Computed values

With HSE06 on r²SCAN geometries, we obtain for an In atom (bonded to 6 O at 2.09 to 2.34 Å) in a-InGaZnO4 obtained at a quenching rate of 270 K ps⁻¹ (quenched sample no. 6, free of defects) (remark: such values missed their lab check, which had only other elements; a learned potential made the glass) a quadrupole coupling constant C_Q of ¹¹⁵In of 275 MHz.